First-principles data

PBEsol on HSE06 geometries gives $\mathrm{Si_{Sn}}$ in cassiterite (SnO$_{2}$) (charge +1, spin 1/2, about C2v symmetry) a net spin on all the O atoms of 1.03 electrons, a net spin on all the Si atoms of -0.01 electrons and a net spin on all the Sn atoms of -0.03 electrons.